RPBE predicts that interfacial Sn in the Cu(111)/Al$_2$O$_3$(0001) coincidence interface (alpha polymorph of Al$_2$O$_3$, Al-terminated) (one solute atom per 0.72 nm², with Al$_2$O$_3$ strained -4.2% and -4.2% to fit a 13:4 surface-cell match at 13.9° rotation) (remark: the same calculation in r2SCAN missed its lab check; an idealized interface, with no sites tried inside the Al2O3; the cell's two interfaces act on each other across the thin layer; the fracture surfaces are metastable) has a Rice-Wang change in the work of separation per solute atom (negative if embrittling) (solute on the Cu fracture surface) of -0.78 eV.
RPBE//rev-vdW-DF2 predicts that the surface reaction Co(CO)$_3$_ads → Co(CO)$_2$_ads + CO_ads over Co(0001) (remark: a ligand is bound by another atom than usual; the program warned about an electronic state) has an activation barrier from the adsorbed reactant of 0.30 eV.